Calculated properties

| formula | symmetry | system | method | remark | result |
|---|---|---|---|---|---|
| trigonal Rh2Pd7 (10-10) | No. 162 | 16.3 Å film | r2SCAN | - | work function Φ 4.68 eV |
| UCuPO | P4/nmm | (100) surface, 3.7 Å film | HSE06 | doubtful | theoretical band gap 0.75 eV |
| quaternary Heusler TiFeCoSn (110) | - | 4.2 Å film | SOGGA | doubtful | work function Φ 4.27 eV |
| BaAl2S4 (barium thioaluminate) | - | (100)-oriented film, about 8 Å thick (on the ordered crystal's own axes) | HISS | - | valence band maximum below the vacuum level 7.43 eV |